DFT results

Formula	Symmetry	Case	Theory	Near-Fermi-level density of states (DOS, window half-width ≈ 0.2 eV) [states/eV per atom]
LaHfAu2Ga2	P-6m2	(11-20) slab, 8.9 Å thick	HSE12s	0.642
Ba2Pd6SiAs	R-3m	(11-20) slab, 10.0 Å thick	PBEsol	0.312